Calculated properties

Al₄IrNiRu₂ [Pmm2]; PBEsol; V/N: 12.9 Å^3/atom
HfVSe3Te [Cm], sheet, 2 layers; HISS; computed VBM–CBM gap: 0.00 eV
Al₃AsInSb₃ [Pm], neutral Sb vacancy (V_Sb) (next to 2 Al and 2 In), 32-atom supercell, referenced to the pure elements; r2SCAN+D4 (remark: doubtful); formation enthalpy: 2.45 eV
H₂HfTe [R3m]; SevenNet-l3i5 (machine-learned potential); incompressibility: 77 GPa